1. Cu3Sr2BaO6 in C2/m: HSE12 calculated energy gap 0.0 eV